Simulation summary

SrPd3As2 (C2/m) was studied in r²SCAN, where its permittivity at 633 nm (ε1) equals -2.5 and its permittivity at 633 nm (ε2) equals 9.1.

Within r²SCAN, Sc4O (Pm-3m) is found to have a permittivity at 633 nm (ε1) of -1.3 and a permittivity at 633 nm (ε2) of 16.

FeNi6Ag (P4/mmm) was studied in r²SCAN, where its permittivity at 633 nm (ε1) equals -16 and its permittivity at 633 nm (ε2) equals 24.

Zr2Pd3Au3 (R32) was studied in r²SCAN, where its permittivity at 633 nm (ε1) equals 15 and its permittivity at 633 nm (ε2) equals 30.